{"compound": "Ga2AlAs3", "space_group": "C2", "system": "(100) surface, 18.0 Å film", "method": "PBEsol", "electron affinity [eV]": 4.21}
{"compound": "monoclinic Ag2HgGeSeTe3(010) slab", "space_group": "#8", "system": "4.4 Å thick", "method": "vdW-DF2", "electron affinity [eV]": 4.30}
{"compound": "orthorhombic RbIO3(110) slab", "space_group": "#31", "system": "10.9 Å thick", "method": "rSCAN", "electron affinity [eV]": 2.23}
{"compound": "tetragonal NaHgPS4(100) slab", "space_group": "#82", "system": "9.5 Å thick", "method": "HSE06", "remark": "doubtful: the cells may differ in a second way, such as a distortion that only some of them made, so their differences needn't come from the stated change", "electron affinity [eV]": 2.89}
{"compound": "orthorhombic Si2GeSn(100) slab", "space_group": "#40", "system": "H-terminated 8.0 Å slab", "method": "sX-LDA", "electron affinity [eV]": 3.64}
{"compound": "monoclinic hafnium manganese oxide HfMnO4(010) slab", "space_group": "#13", "system": "5.1 Å thick", "method": "PBEsol", "remark": "not the ground state", "electron affinity [eV]": 5.88}
{"compound": "monoclinic indium zirconium selenide In2ZrSe3", "space_group": "#11", "system": "atomically thin sheet, 2-layer slab", "method": "HLE17", "electron affinity [eV]": 4.69}
{"compound": "monoclinic Pb4SSeTe2(010) slab", "space_group": "#12", "system": "8.8 Å thick", "method": "LDA", "electron affinity [eV]": 3.74}
{"compound": "In4Se3S", "system": "atomically thin sheet", "method": "LDA", "remark": "doubtful", "electron affinity [eV]": 4.80}
{"compound": "tetragonal Li2CdSiS4(100) slab", "space_group": "#82", "system": "8.4 Å thick", "method": "HISS", "electron affinity [eV]": 2.53}
{"compound": "CdGeTeO6", "space_group": "P312", "system": "(11-20) surface, 5.1 Å film", "method": "mBEEF", "electron affinity [eV]": 6.22}
{"compound": "orthorhombic lutetium telluride Lu2Te3(100) slab", "space_group": "#70", "system": "8.4 Å thick", "method": "HSE06", "electron affinity [eV]": 3.79}
{"compound": "Bi2In3SbTe9", "space_group": "Cm", "system": "sheet, 1 layer", "method": "HISS+SOC", "remark": "doubtful", "electron affinity [eV]": 4.94}
{"compound": "wurtzite CdSe", "space_group": "P63mc", "system": "(10-10) surface, 11.2 Å film", "method": "r2SCAN", "electron affinity [eV]": 4.40, "experiment": "CdSe (wurtzite, P63mc): electron affinity 4.95 eV (300 K)"}
{"compound": "trigonal lithium platinum bromide Li2PtBr6", "space_group": "#162", "system": "atomically thin sheet, 3-layer slab", "method": "LDA", "electron affinity [eV]": 5.34}
{"compound": "hexagonal tungsten nitride WN2(10-11) slab", "space_group": "#181", "system": "15.8 Å thick", "method": "r²SCAN+D3(BJ)", "electron affinity [eV]": 5.02}
{"compound": "C2N2H5Cl", "space_group": "Cmc21", "system": "sheet, 1 layer", "method": "r²SCAN+D3(BJ)", "remark": "doubtful", "electron affinity [eV]": 2.00}
{"compound": "rhombohedral indium aluminum phosphide In2Al3P5(11-20) slab", "space_group": "#160", "system": "8.0 Å thick", "method": "HSE06", "electron affinity [eV]": 3.96}
{"compound": "rhombohedral lanthanum cobalt aluminum oxide La2CoAlO6(11-20) slab", "space_group": "#148", "system": "8.0 Å thick", "method": "HSE06", "electron affinity [eV]": 3.77}
{"compound": "hexagonal Sc2CS(11-20) slab", "space_group": "#194", "system": "8.5 Å thick", "method": "HSE06", "electron affinity [eV]": 3.51}
{"compound": "monoclinic In2Al3P3As2(010) slab", "space_group": "#8", "system": "8.1 Å thick", "method": "r2SCAN", "electron affinity [eV]": 4.03}
{"compound": "Ga2AlNP2", "space_group": "I-4m2", "system": "(100) surface, 3.6 Å film", "method": "HISS", "electron affinity [eV]": 3.52}
{"compound": "monoclinic In5GaAs2Sb4(100) slab", "space_group": "#5", "system": "13.4 Å thick", "method": "r2SCAN", "electron affinity [eV]": 4.28}
{"compound": "monoclinic strontium vanadium oxide SrV3O8(110) slab", "space_group": "#12", "system": "14.0 Å thick", "method": "SOGGA", "electron affinity [eV]": 4.61}
{"compound": "monoclinic gallium aluminum arsenide Ga4AlAs5(010) slab", "space_group": "#8", "system": "6.0 Å thick", "method": "LDA", "electron affinity [eV]": 4.95}
{"compound": "rhombohedral SnGe4Se4Te(11-20) slab", "space_group": "#160", "system": "6.0 Å thick", "method": "HSE06", "electron affinity [eV]": 4.09}
{"compound": "tetragonal lithium barium arsenide Li2BaAs2(100) slab", "space_group": "#139", "system": "9.0 Å thick", "method": "PBEsol", "electron affinity [eV]": 2.63}
{"compound": "orthorhombic indium gallium phosphide InGaP2(110) slab", "space_group": "#26", "system": "10.3 Å thick", "method": "HSE06", "electron affinity [eV]": 3.53}
{"compound": "ScTe4", "system": "(100) film, about 13 Å thick", "method": "HSE06", "remark": "doubtful: this k-mesh is coarse for a metal", "electron affinity [eV]": 4.78}
{"compound": "trigonal cesium lead thallium chloride CsPbTlCl6(11-20) slab", "space_group": "#149", "system": "3.6 Å thick", "method": "r2SCAN", "electron affinity [eV]": 4.28}
{"compound": "rhombohedral InAl3P3Sb(11-20) slab", "space_group": "#160", "system": "10.1 Å thick", "method": "HSEsol", "electron affinity [eV]": 4.33}
{"compound": "monoclinic Cs2In2As2O(110) slab", "space_group": "#12", "system": "12.1 Å thick", "method": "MS-PBEl", "electron affinity [eV]": 2.00}